Relaxed structures from a DFT study of these cases:
- MoO2Cl2 adsorbed on a full inhibitor layer of bis(dimethylamino)dimethylsilane (bound by SiMe2(NMe2)2 + H* → SiC4H12N* + C2H7N; 2.0 per nm²) on amorphous MoO3 with 4.1 OH per nm² (a model of molybdenum's native oxide)
- the reaction O-H* + MoO2Cl2 → O-MoO2Cl* + HCl at a full inhibitor layer of bis(dimethylamino)dimethylsilane (bound by SiMe2(NMe2)2 + H* → SiC4H12N* + C2H7N; 2.0 per nm²) on amorphous MoO3 with 4.1 OH per nm² (a model of molybdenum's native oxide)
- the reaction O-[C4H12NSi]* + MoO2Cl2 → O-MoOCl2(O[C4H12NSi])* at a full inhibitor layer of bis(dimethylamino)dimethylsilane (bound by SiMe2(NMe2)2 + H* → SiC4H12N* + C2H7N; 2.0 per nm²) on amorphous MoO3 with 4.1 OH per nm² (a model of molybdenum's native oxide)
- MoO2Cl2 adsorbed on a full inhibitor layer of bis(dimethylamino)dimethylsilane (bound by SiMe2(NMe2)2 + H* → SiC4H12N* + C2H7N; 2.0 per nm²), less one molecule per cell, on amorphous MoO3 with 4.1 OH per nm² (a model of molybdenum's native oxide)
- the reaction O-H* + MoO2Cl2 → O-MoO2Cl* + HCl at a full inhibitor layer of bis(dimethylamino)dimethylsilane (bound by SiMe2(NMe2)2 + H* → SiC4H12N* + C2H7N; 2.0 per nm²), less one molecule per cell, on amorphous MoO3 with 4.1 OH per nm² (a model of molybdenum's native oxide)
- the reaction O-[C4H12NSi]* + MoO2Cl2 → O-MoO2Cl* + [C4H12NSi]Cl at a full inhibitor layer of bis(dimethylamino)dimethylsilane (bound by SiMe2(NMe2)2 + H* → SiC4H12N* + C2H7N; 2.0 per nm²), less one molecule per cell, on amorphous MoO3 with 4.1 OH per nm² (a model of molybdenum's native oxide)

They can include metastable forms and reference structures, such as a clean host or a free molecule. Learned potentials proposed many of the starting structures, and made any amorphous part.

A slab (C12H39Mo24N3O75Si3), relaxed in r2SCAN+rVV10 with the first 43 atoms held:
156
Lattice="13 0 0 -6.5 11.2583 0 0 0 30" pbc="T T F"
O -2.151 4.494 6
O -0.95 9.185 7.229
O 8.567 1.091 7.396
Mo -2.117 4.834 7.626
O -1.539 6.527 7.747
O 6.435 5.624 7.984
O 9.152 5.327 8.115
O -0.499 4.087 8.322
O 10.257 3.019 8.43
O 5.813 8.746 8.506
O 2.169 2.164 8.592
O 3.189 4.625 8.637
Mo -1.074 8.255 8.609
O 0.763 7.199 8.722
Mo 8.963 1.84 8.828
O 2.924 8.847 8.979
O 7.749 3.328 9.081
Mo 7.602 5.463 9.164
O -2.623 8.65 9.317
O 4.824 2.537 9.488
Mo 2.947 3.269 9.6
O 0.022 9.267 9.84
O 9.829 0.616 9.915
O -0.38 1.605 9.937
O 7.693 7.056 9.885
Mo 1.635 8.255 9.87
Mo -0.291 3.282 9.985
O -5.095 9.765 10.029
O 7.378 1.193 10.089
Mo 6.277 8.704 10.109
O -2.503 11.09 10.23
Mo 6.331 2.698 10.397
O 1.331 3.843 10.587
O 6.424 4.612 10.554
O -1.199 6.78 10.633
O 5.244 7.024 10.683
O 5.21 9.742 10.908
Mo -3.538 9.984 10.949
O 9.081 5.018 10.977
O -1.529 3.874 11.064
O 2.178 7.141 11.236
O 3.85 4.557 11.278
O 2.118 9.838 11.312
O 3.032 2.058 11.461
Mo 9.032 0.252 11.621
O 9.079 2.443 11.698
Mo 4.902 5.763 11.887
O -2.721 8.581 11.959
O 5.979 2.443 12.059
Mo 9.655 4.038 12.29
Mo -1.518 7.225 12.256
O 7.189 8.289 12.359
O -4.081 10.905 12.355
O 10.322 0.191 12.675
O 7.536 0.509 12.836
O 0.158 7.709 12.773
O -2.155 5.744 12.937
Mo 2.739 1.703 13.141
O 0.867 2.1 13.078
O 6.1 5.094 13.072
O 3.918 6.685 13.079
Mo 1.961 7.082 13.212
O 11.067 3.112 13.526
O 4.581 0.719 13.592
O 8.555 4.387 13.591
O 3.37 3.066 13.899
O 1.518 5.608 13.892
Mo 6.288 1.164 13.973
Mo 7.135 8.379 14.093
Mo -0.54 2.312 14.296
O -1.885 8.041 14.366
O 2.202 8.244 14.454
O 5.754 9.342 14.617
O 6.565 2.846 14.654
O 7.037 6.735 14.764
O -4.379 9.044 14.806
O 2.179 0.75 14.922
O 11.974 0.755 14.938
Mo 6.72 4.74 14.896
H -2.241 10.756 14.915
H 2.867 9.522 15.006
O 6.596 0.22 15.327
O 3.331 10.324 15.397
O -0.02 3.256 15.593
O 5.271 4.953 15.694
O -2.451 10.389 15.797
Mo -2.58 8.312 15.917
O 7.948 4.772 16.228
O -3.466 6.84 16.28
Mo 4.929 10.405 16.263
Mo -4.328 11.04 16.431
O -6.061 10.661 16.643
H 2.409 6.467 16.702
H 5.29 2.008 16.868
O -1.165 8.197 17.019
H 3.553 3.608 17.068
H 2.458 8.152 17.228
O 4.926 9 17.187
H 1.168 10.076 17.248
O -3.772 9.298 17.372
O 11.032 0.421 17.499
H 0.755 4.97 17.596
C 2.311 7.13 17.57
O 2.515 0.875 17.661
H -4.409 8.711 17.839
C 5.554 2.115 17.927
Mo 8.644 5.674 17.855
H 6.634 1.971 18.015
C 3.778 3.751 18.131
N 1.018 6.973 18.21
C 0.743 9.883 18.235
H 3.124 6.897 18.268
Si -0.1 8.239 18.346
H -0.771 3.025 18.355
N 5.165 3.427 18.401
H 3.582 4.793 18.371
O -2.789 5.344 18.407
H 0.027 10.682 18.439
H 5.041 1.306 18.465
C 0.68 5.589 18.498
O 8.083 7.175 18.471
H 0.536 1.864 18.555
H 3.085 3.119 18.701
O 7.637 4.49 18.86
H -0.34 5.508 18.872
C -0.398 2.22 18.993
H 5.273 6.516 19.04
H 1.546 9.938 18.974
Si 11.307 0.907 19.106
H 9.439 2.488 19.156
H 1.357 5.169 19.253
H 8.846 0.855 19.445
H 6.714 9.388 19.369
Si 6.128 4.249 19.547
H -5.654 11.036 19.568
C 9.659 1.548 19.668
H -1.751 7.118 19.807
C -1.219 8.071 19.812
H -1.968 8.867 19.79
C 5.411 5.914 19.942
H -0.181 2.638 19.979
H 4.304 8.952 19.98
C 6.659 10.297 19.983
N 5.304 10.824 20.036
H 4.448 5.833 20.452
H 6.093 6.462 20.596
C 4.365 9.864 20.589
H 9.659 1.748 20.742
H -0.658 8.151 20.745
H 3.367 10.298 20.66
H 6.895 2.259 20.783
H 7.005 10.04 20.991
C 6.487 3.233 21.062
H 5.575 3.061 21.638
H 4.674 9.571 21.6
H 7.215 3.723 21.713

A slab (C12Cl2H39Mo25N3O77Si3), relaxed in r2SCAN+rVV10 with the first 43 atoms held:
161
Lattice="13 0 0 -6.5 11.2583 0 0 0 30" pbc="T T F"
O -2.151 4.494 6
O -0.95 9.185 7.229
O 8.567 1.091 7.396
Mo -2.117 4.834 7.626
O -1.539 6.527 7.747
O 6.435 5.624 7.984
O 9.152 5.327 8.115
O -0.499 4.087 8.322
O 10.257 3.019 8.43
O 5.813 8.746 8.506
O 2.169 2.164 8.592
O 3.189 4.625 8.637
Mo -1.074 8.255 8.609
O 0.763 7.199 8.722
Mo 8.963 1.84 8.828
O 2.924 8.847 8.979
O 7.749 3.328 9.081
Mo 7.602 5.463 9.164
O -2.623 8.65 9.317
O 4.824 2.537 9.488
Mo 2.947 3.269 9.6
O 0.022 9.267 9.84
O 9.829 0.616 9.915
O -0.38 1.605 9.937
O 7.693 7.056 9.885
Mo 1.635 8.255 9.87
Mo -0.291 3.282 9.985
O -5.095 9.765 10.029
O 7.378 1.193 10.089
Mo 6.277 8.704 10.109
O -2.503 11.09 10.23
Mo 6.331 2.698 10.397
O 1.331 3.843 10.587
O 6.424 4.612 10.554
O -1.199 6.78 10.633
O 5.244 7.024 10.683
O 5.21 9.742 10.908
Mo -3.538 9.984 10.949
O 9.081 5.018 10.977
O -1.529 3.874 11.064
O 2.178 7.141 11.236
O 3.85 4.557 11.278
O 2.118 9.838 11.312
O 2.986 2.058 11.447
Mo 9.022 0.259 11.624
O 9.059 2.443 11.701
Mo 4.892 5.769 11.891
O -2.68 8.607 11.997
O 5.994 2.46 12.061
Mo 9.639 4.04 12.301
Mo -1.505 7.224 12.255
O 7.356 8.251 12.348
O -4.105 10.89 12.351
O 10.319 0.2 12.67
O 0.167 7.736 12.749
O 7.536 0.51 12.885
O -2.157 5.744 12.933
Mo 2.7 1.7 13.125
O 0.814 1.975 13.138
O 6.097 5.105 13.059
O 3.914 6.697 13.083
Mo 1.965 7.117 13.213
O 4.562 0.801 13.455
O 11.033 3.088 13.528
O 8.539 4.393 13.6
Mo 6.227 1.184 13.942
O 3.265 3.088 13.888
O 1.507 5.661 13.918
Mo 7.256 8.384 14.072
Mo -0.578 2.328 14.351
O -1.774 7.93 14.444
O 2.213 8.305 14.429
O 5.928 9.469 14.433
O 6.515 2.848 14.642
O 6.984 6.768 14.758
O 2.316 0.693 14.947
Mo 6.655 4.762 14.915
O -4.241 8.977 14.894
H 2.987 9.569 14.979
O 11.943 0.865 15.181
O 6.364 0.208 15.337
O 3.475 10.353 15.362
O 0.005 3.394 15.519
O 5.178 4.951 15.662
H -1.533 10.707 15.798
Mo -2.549 8.159 15.951
O -2.352 10.225 16.07
O -3.437 6.666 16.241
O 7.809 4.754 16.271
Mo 5.067 10.226 16.256
H 2.142 5.946 16.427
Mo -4.216 10.965 16.416
H 1.257 9.652 16.645
O -5.959 10.559 16.556
O 5.019 8.635 16.779
H 5.419 2.193 16.917
H 2.537 7.615 16.866
O -1.196 8.021 17.128
C 2.265 6.641 17.266
H 3.684 3.776 17.511
O -3.901 9.101 17.521
O 10.281 4.288 17.594
H 0.36 4.788 17.574
O 2.566 0.79 17.663
C 1.059 9.632 17.716
Mo 8.984 5.333 17.818
O 4.684 11.139 17.762
H -0.613 2.637 17.925
H 3.104 6.286 17.874
H 9.258 1.907 17.975
H 6.828 1.977 17.962
C 5.746 2.122 17.962
O 7.225 6.955 17.981
H 0.493 10.534 17.959
N 1.05 6.722 18.06
Si 0.114 8.126 18.223
H 2.02 9.682 18.236
H 5.268 1.23 18.393
C 0.537 5.419 18.451
C 3.969 3.639 18.562
N 5.383 3.33 18.673
H 0.514 1.623 18.838
O -3.382 6.634 18.827
Mo 8.043 8.254 18.778
C -0.462 2.113 18.871
C 9.456 1.577 18.996
H 3.349 2.832 18.969
O 7.884 4.422 18.98
H -0.407 5.518 18.991
Si 11.172 0.897 19.122
H 3.736 4.557 19.097
H 1.251 4.9 19.103
O 6.823 9.375 19.078
H 8.711 0.824 19.26
H 5.329 6.297 19.626
H 9.328 2.431 19.662
H -0.449 2.861 19.668
Si 6.441 4.08 19.783
C -0.695 8.287 19.877
H -1.336 9.173 19.887
H -1.32 7.429 20.126
H 3.089 10.197 20.291
C 5.682 5.646 20.428
N 11.379 0.011 20.561
H 0.059 8.41 20.658
H 4.493 9.198 20.706
H 7.223 1.972 20.83
Cl 3.488 0.264 20.887
C 4.001 10.164 20.89
H 6.417 6.199 21.019
Cl -4.347 8.159 21.042
H 0.252 0.822 21.069
H 4.842 5.42 21.088
H -3.549 10.371 21.13
C 6.947 2.967 21.183
H 6.62 10.333 21.307
C 12.577 0.025 21.377
H 7.79 3.371 21.749
H 6.105 2.849 21.871
H 3.709 10.2 21.946
H 12.315 0.187 22.43

A slab (C12ClH38Mo25N3O77Si3), relaxed in r2SCAN+rVV10 with the first 43 atoms held:
159
Lattice="13 0 0 -6.5 11.2583 0 0 0 30" pbc="T T F"
O -2.151 4.494 6
O -0.95 9.185 7.229
O 8.567 1.091 7.396
Mo -2.117 4.834 7.626
O -1.539 6.527 7.747
O 6.435 5.624 7.984
O 9.152 5.327 8.115
O -0.499 4.087 8.322
O 10.257 3.019 8.43
O 5.813 8.746 8.506
O 2.169 2.164 8.592
O 3.189 4.625 8.637
Mo -1.074 8.255 8.609
O 0.763 7.199 8.722
Mo 8.963 1.84 8.828
O 2.924 8.847 8.979
O 7.749 3.328 9.081
Mo 7.602 5.463 9.164
O -2.623 8.65 9.317
O 4.824 2.537 9.488
Mo 2.947 3.269 9.6
O 0.022 9.267 9.84
O 9.829 0.616 9.915
O -0.38 1.605 9.937
O 7.693 7.056 9.885
Mo 1.635 8.255 9.87
Mo -0.291 3.282 9.985
O -5.095 9.765 10.029
O 7.378 1.193 10.089
Mo 6.277 8.704 10.109
O -2.503 11.09 10.23
Mo 6.331 2.698 10.397
O 1.331 3.843 10.587
O 6.424 4.612 10.554
O -1.199 6.78 10.633
O 5.244 7.024 10.683
O 5.21 9.742 10.908
Mo -3.538 9.984 10.949
O 9.081 5.018 10.977
O -1.529 3.874 11.064
O 2.178 7.141 11.236
O 3.85 4.557 11.278
O 2.118 9.838 11.312
O 2.983 2.058 11.451
Mo 9.021 0.259 11.625
O 9.056 2.443 11.704
Mo 4.892 5.769 11.891
O -2.679 8.607 11.995
O 5.992 2.458 12.06
Mo 9.639 4.04 12.302
Mo -1.505 7.224 12.255
O 7.362 8.244 12.344
O -4.105 10.888 12.354
O 10.32 0.202 12.67
O 0.168 7.734 12.75
O 7.535 0.508 12.887
O -2.158 5.745 12.934
Mo 2.705 1.698 13.129
O 6.098 5.106 13.057
O 3.913 6.695 13.083
O 0.818 1.965 13.152
Mo 1.963 7.109 13.212
O 4.56 0.796 13.451
O 11.036 3.088 13.526
O 8.54 4.394 13.6
Mo 6.225 1.183 13.94
O 3.269 3.088 13.887
O 1.503 5.647 13.906
Mo 7.258 8.382 14.067
Mo -0.581 2.324 14.354
O -1.776 7.936 14.441
O 2.207 8.288 14.437
O 5.93 9.472 14.419
O 6.511 2.846 14.638
O 6.982 6.768 14.758
Mo 6.652 4.76 14.916
O -4.241 8.978 14.891
O 2.335 0.705 14.976
H 2.98 9.555 14.97
O 11.932 0.862 15.181
O 6.36 0.208 15.336
O 3.471 10.343 15.344
O -0.001 3.388 15.526
O 5.173 4.949 15.662
H -1.544 10.699 15.783
Mo -2.552 8.15 15.949
O -2.351 10.216 16.085
O -3.442 6.657 16.223
Mo 5.062 10.213 16.238
O 7.802 4.745 16.27
H 2.097 5.913 16.428
Mo -4.218 10.956 16.428
O -5.962 10.556 16.545
H 1.252 9.61 16.612
O 5.016 8.619 16.752
H 5.421 2.193 16.917
H 2.527 7.574 16.865
O -1.2 8.001 17.125
C 2.242 6.604 17.267
H 3.683 3.757 17.532
O -3.906 9.085 17.517
O 10.282 4.276 17.562
H 0.303 4.786 17.598
O 2.562 0.751 17.707
C 1.063 9.608 17.686
O 4.673 11.117 17.749
Mo 8.995 5.328 17.814
H 9.244 1.88 17.938
H 6.853 1.999 17.935
H -0.646 2.627 17.913
H 3.081 6.234 17.864
H 0.507 10.52 17.917
C 5.77 2.132 17.955
O 7.246 6.914 17.983
N 1.038 6.705 18.077
Si 0.11 8.116 18.218
H 2.029 9.658 18.196
H 5.311 1.235 18.397
C 0.511 5.41 18.473
C 3.987 3.628 18.579
N 5.406 3.339 18.667
H 0.487 1.618 18.819
O -3.346 6.619 18.808
Mo 8.03 8.241 18.776
C -0.491 2.102 18.857
C 9.434 1.557 18.963
H 3.383 2.813 18.998
O 7.908 4.41 18.988
H -0.419 5.522 19.034
O 6.789 9.347 19.035
Si 11.149 0.879 19.103
H 3.749 4.544 19.115
H 1.23 4.876 19.106
H 8.687 0.806 19.227
H 9.302 2.417 19.62
H 5.328 6.293 19.627
H -0.481 2.848 19.655
Si 6.461 4.085 19.782
C -0.698 8.307 19.87
H -1.361 9.177 19.86
H -1.305 7.445 20.144
H 3.072 10.168 20.253
C 5.693 5.648 20.427
N 4.851 11.252 20.544
H 0.056 8.466 20.645
H 4.479 9.177 20.673
H 7.252 1.985 20.845
C 3.979 10.138 20.859
H 6.426 6.208 21.013
Cl -4.368 8.141 21.008
H 0.209 0.819 21.071
H 4.859 5.413 21.093
C 6.962 2.978 21.192
H 6.608 10.321 21.264
C 12.549 0.002 21.359
H 7.798 3.393 21.759
H 6.118 2.857 21.877
H 3.678 10.165 21.914
H 12.286 0.133 22.416

A slab (C12H39Mo24N3O75Si3), relaxed in r2SCAN+rVV10 with the first 43 atoms held:
156
Lattice="13 0 0 -6.5 11.2583 0 0 0 30" pbc="T T F"
O -2.151 4.494 6
O -0.95 9.185 7.229
O 8.567 1.091 7.396
Mo -2.117 4.834 7.626
O -1.539 6.527 7.747
O 6.435 5.624 7.984
O 9.152 5.327 8.115
O -0.499 4.087 8.322
O 10.257 3.019 8.43
O 5.813 8.746 8.506
O 2.169 2.164 8.592
O 3.189 4.625 8.637
Mo -1.074 8.255 8.609
O 0.763 7.199 8.722
Mo 8.963 1.84 8.828
O 2.924 8.847 8.979
O 7.749 3.328 9.081
Mo 7.602 5.463 9.164
O -2.623 8.65 9.317
O 4.824 2.537 9.488
Mo 2.947 3.269 9.6
O 0.022 9.267 9.84
O 9.829 0.616 9.915
O -0.38 1.605 9.937
O 7.693 7.056 9.885
Mo 1.635 8.255 9.87
Mo -0.291 3.282 9.985
O -5.095 9.765 10.029
O 7.378 1.193 10.089
Mo 6.277 8.704 10.109
O -2.503 11.09 10.23
Mo 6.331 2.698 10.397
O 1.331 3.843 10.587
O 6.424 4.612 10.554
O -1.199 6.78 10.633
O 5.244 7.024 10.683
O 5.21 9.742 10.908
Mo -3.538 9.984 10.949
O 9.081 5.018 10.977
O -1.529 3.874 11.064
O 2.178 7.141 11.236
O 3.85 4.557 11.278
O 2.118 9.838 11.312
O 3.006 2.056 11.467
Mo 9.032 0.253 11.62
O 9.071 2.447 11.694
Mo 4.893 5.768 11.888
O -2.712 8.585 11.965
O 5.974 2.452 12.059
Mo 9.653 4.038 12.29
Mo -1.515 7.225 12.258
O 7.242 8.272 12.344
O -4.082 10.894 12.359
O 10.316 0.201 12.685
O 7.522 0.515 12.806
O 0.157 7.731 12.769
O -2.145 5.738 12.936
Mo 2.698 1.69 13.143
O 0.812 2.015 13.089
O 6.087 5.086 13.073
O 3.915 6.694 13.077
Mo 1.955 7.101 13.213
O 11.041 3.076 13.53
O 4.569 0.753 13.601
O 8.549 4.396 13.587
O 3.285 3.063 13.914
O 1.508 5.622 13.875
Mo 6.288 1.169 13.961
Mo 7.159 8.391 14.076
Mo -0.57 2.295 14.329
O -1.874 8.016 14.39
O 2.207 8.249 14.468
O 5.824 9.447 14.526
O 6.608 2.839 14.659
O 6.956 6.759 14.778
O -4.354 9.007 14.821
O 2.157 0.703 14.914
Mo 6.711 4.75 14.887
H -2.234 10.755 14.898
H 2.901 9.563 15.026
O 11.933 0.818 15.137
O 6.614 0.18 15.28
O 3.379 10.358 15.404
O 0.002 3.337 15.524
O 5.281 4.879 15.737
O -2.431 10.393 15.784
Mo -2.528 8.319 15.953
O 7.962 4.811 16.203
Mo 4.975 10.283 16.292
H 1.814 5.626 16.403
O -3.437 6.87 16.363
Mo -4.313 11.033 16.442
H 7.934 2.345 16.645
O -6.036 10.579 16.684
H 2.447 7.192 16.938
O 4.935 8.731 16.924
H 5.336 2.051 16.981
O -1.084 8.189 17.019
H 1.393 9.609 17.001
C 2.034 6.244 17.28
O -3.707 9.328 17.391
H 8.289 0.864 17.537
H 5.836 0.488 17.631
O 2.508 0.923 17.626
H -0.033 4.581 17.637
C 8.053 1.927 17.652
O 11.066 0.033 17.76
Mo 8.338 5.878 17.834
H -4.409 8.738 17.783
C 5.661 1.534 17.897
H 2.807 5.729 17.865
H 8.918 2.416 18.109
N 0.843 6.449 18.093
C 1.262 9.345 18.052
O 7.762 7.459 18.209
Si 0.066 7.945 18.261
N 6.865 2.118 18.47
C 0.236 5.194 18.504
H 2.241 9.095 18.466
H 4.837 1.574 18.606
H 0.892 10.232 18.572
H 0.068 2.081 18.681
O 7.079 4.864 18.725
O 9.747 5.529 18.706
H -1.528 2.768 18.953
H 0.943 4.616 19.113
H -0.664 5.367 19.094
C -0.801 2.051 19.344
Si 11.448 0.36 19.382
H 4.343 3.769 19.508
Si 6.788 3.439 19.56
H 6.198 8.393 19.638
H -4.943 9.996 19.618
H 9.03 0.8 19.805
H -1.747 7.273 19.807
C -0.969 8.039 19.796
H -1.465 9.012 19.834
H 1.237 0.44 19.958
H 4.575 8.946 20.044
N 6.034 10.465 20.004
C -5.55 10.682 20.22
C 9.834 0.252 20.295
H -0.492 2.391 20.335
C 5.09 3.59 20.285
C 5.633 9.092 20.263
H 9.124 3.314 20.412
H 3.004 10.477 20.409
H -0.36 7.928 20.696
H 4.8 2.693 20.836
C 8.125 3.375 20.848
H 5.062 4.435 20.977
H 9.968 0.666 21.297
H 5.803 8.828 21.316
H -5.289 10.509 21.273
H 7.99 2.515 21.506
H 8.094 4.282 21.457

A slab (C12Cl2H39Mo25N3O77Si3), relaxed in r2SCAN+rVV10 with the first 43 atoms held:
161
Lattice="13 0 0 -6.5 11.2583 0 0 0 30" pbc="T T F"
O -2.151 4.494 6
O -0.95 9.185 7.229
O 8.567 1.091 7.396
Mo -2.117 4.834 7.626
O -1.539 6.527 7.747
O 6.435 5.624 7.984
O 9.152 5.327 8.115
O -0.499 4.087 8.322
O 10.257 3.019 8.43
O 5.813 8.746 8.506
O 2.169 2.164 8.592
O 3.189 4.625 8.637
Mo -1.074 8.255 8.609
O 0.763 7.199 8.722
Mo 8.963 1.84 8.828
O 2.924 8.847 8.979
O 7.749 3.328 9.081
Mo 7.602 5.463 9.164
O -2.623 8.65 9.317
O 4.824 2.537 9.488
Mo 2.947 3.269 9.6
O 0.022 9.267 9.84
O 9.829 0.616 9.915
O -0.38 1.605 9.937
O 7.693 7.056 9.885
Mo 1.635 8.255 9.87
Mo -0.291 3.282 9.985
O -5.095 9.765 10.029
O 7.378 1.193 10.089
Mo 6.277 8.704 10.109
O -2.503 11.09 10.23
Mo 6.331 2.698 10.397
O 1.331 3.843 10.587
O 6.424 4.612 10.554
O -1.199 6.78 10.633
O 5.244 7.024 10.683
O 5.21 9.742 10.908
Mo -3.538 9.984 10.949
O 9.081 5.018 10.977
O -1.529 3.874 11.064
O 2.178 7.141 11.236
O 3.85 4.557 11.278
O 2.118 9.838 11.312
O 3.006 2.061 11.483
Mo 9.023 0.254 11.619
O 9.055 2.457 11.716
Mo 4.897 5.767 11.886
O -2.725 8.576 11.951
O 5.966 2.448 12.056
Mo 9.657 4.046 12.297
Mo -1.509 7.234 12.256
O 7.226 8.24 12.329
O -4.08 10.893 12.362
O 10.312 0.208 12.677
O 7.511 0.502 12.808
O 0.169 7.735 12.754
O -2.134 5.751 12.944
O 0.806 1.996 13.095
O 6.107 5.098 13.062
O 3.916 6.684 13.082
Mo 2.693 1.686 13.155
Mo 1.955 7.087 13.21
O 11.044 3.079 13.529
O 4.56 0.769 13.62
O 8.577 4.431 13.61
O 3.263 3.062 13.935
O 1.494 5.604 13.854
Mo 6.287 1.178 13.961
Mo 7.137 8.376 14.058
Mo -0.578 2.279 14.333
O -1.836 8.095 14.35
O 2.194 8.227 14.475
O 5.762 9.388 14.478
O 6.652 2.855 14.621
O 6.999 6.741 14.796
O -4.387 9.048 14.77
Mo 6.725 4.769 14.878
H -2.244 10.765 14.941
O 2.133 0.702 14.951
H 2.851 9.573 14.983
O 11.916 0.794 15.12
O 6.598 0.196 15.29
O 3.33 10.378 15.34
O -0.006 3.306 15.54
O 5.258 4.867 15.664
O -2.46 10.379 15.812
Mo -2.532 8.295 15.913
O -3.482 6.845 16.155
O 7.912 4.743 16.31
Mo 4.908 10.245 16.253
H 5.116 2.606 16.38
H 1.793 5.494 16.376
Mo -4.386 10.955 16.429
O 6.899 10.456 16.621
H 7.636 2.382 16.761
H 2.366 7.115 16.808
O 4.807 8.685 16.86
H 1.337 9.438 16.898
O -1.148 8.04 17.03
H 4.921 0.987 17.081
C 2.025 6.162 17.212
C 5.01 2.054 17.317
O -3.738 9.251 17.356
H 7.474 0.808 17.526
O 2.34 0.787 17.69
C 7.416 1.888 17.711
O 4.537 11.244 17.733
H 4.075 2.381 17.768
H 0.064 4.409 17.787
H 2.856 5.718 17.776
Mo 8.613 5.744 17.802
H -4.392 8.634 17.781
C 1.189 9.238 17.96
N 0.87 6.339 18.082
N 6.124 2.304 18.214
O 7.94 7.268 18.234
Si 0.044 7.807 18.246
O -2.78 5.579 18.305
H 8.201 2.168 18.413
H 2.166 9.066 18.417
H 0.76 10.14 18.403
C 0.382 5.071 18.599
H 0.179 1.919 18.711
H -1.393 2.682 18.959
H 1.184 4.565 19.152
O 7.801 4.716 19.161
H -0.46 5.218 19.273
Si 11.45 0.284 19.359
C -0.706 1.927 19.351
H 6.049 8.254 19.443
H -5.011 9.772 19.642
H 9.103 0.951 19.807
H 4.624 4.475 19.833
C -0.925 7.913 19.82
H -1.504 8.839 19.828
H 4.436 8.864 19.828
H 4.47 0.162 19.944
Si 5.724 2.266 19.887
H 3.425 3.179 19.899
H -1.629 7.086 19.926
N 5.967 10.304 19.935
H 1.213 0.208 20.067
C 5.492 8.94 20.092
C -5.626 10.448 20.249
C 9.828 0.276 20.262
C 4.398 3.502 20.277
H 2.879 10.54 20.298
H -0.413 2.241 20.355
H -0.341 11.151 20.406
C 5.309 0.571 20.516
O 7.146 2.728 20.644
H -0.264 7.919 20.69
O 9.716 3.788 21.016
Mo 8.121 4.261 20.977
H 5.616 8.597 21.127
H 9.992 0.607 21.291
Cl 8.199 6.553 21.329
H -5.437 10.197 21.301
H 4.305 3.626 21.359
H 5.025 0.588 21.57
Cl 7.402 4.127 23.175
